Computed values

trigonal indium gallium scandium nitride (InGaSc2N4) [P3m1] / PET-OMAD-S (machine-learned potential) / lowest optical phonon at the zone centre (negative if imaginary) 69.14 cm⁻¹
tetragonal BaFCl [P4/nmm] / optB88-vdW / lowest optical phonon at the zone centre (negative if imaginary) 80.90 cm⁻¹
tetragonal lead hafnium titanium oxide (Pb3HfTi2O9) [P4/mmm] / SevenNet-l3i5 (machine-learned potential) / lowest optical phonon at the zone centre (negative if imaginary) -225.9 cm⁻¹
orthorhombic TaW intermetallic [Cmmm], -3.6% (100) biaxial strain / CHGNet 0.3.0 (machine-learned potential) / lowest optical phonon at the zone centre (negative if imaginary) 54.75 cm⁻¹
orthorhombic ordered Ge0.125Si0.875 [Pmm2], shear strain of +1.5% between the [100] and [010] directions / GFN1-xTB (tight binding) / lowest optical phonon at the zone centre (negative if imaginary) 92.35 cm⁻¹
GeS, nanosheet, lattice parameters set to GeSe values / MACE-MPA-0 (machine-learned potential) (remark: doubtful: it relaxed to a cell whose proportions differ from the given one's by over 8%) / lowest optical phonon at the zone centre (negative if imaginary) 77.41 cm⁻¹
antiperovskite GaCo3N / PBEsol / lowest optical phonon at the zone centre (negative if imaginary) 139.1 cm⁻¹
tetragonal yttrium aluminum indium nitride (Y2AlInN4) [I-4m2] / PBE / lowest optical phonon at the zone centre (negative if imaginary) -283.5 cm⁻¹ / mean electronic relative permittivity 8.472 / long-wavelength refractive index (mean over directions) 2.911
monoclinic ordered Hf0.125Ti0.875Si [Cm] / PET-OMat-S (machine-learned potential) / lowest optical phonon at the zone centre (negative if imaginary) 118.2 cm⁻¹
wurtzite GaSb, under uniaxial strain of +2.4% in the [11-20] direction, other dimensions fixed / r2SCAN / lowest optical phonon at the zone centre (negative if imaginary) 38.74 cm⁻¹
rhombohedral GaSbAs2 [R3m], lattice parameters set to GaAlAs2 values / PBEsol / lowest optical phonon at the zone centre (negative if imaginary) 38.68 cm⁻¹
rhombohedral ordered Sc0.5Ga0.5N [R-3m] / PBE / lowest optical phonon at the zone centre (negative if imaginary) 124.6 cm⁻¹ / mean electronic relative permittivity 9.085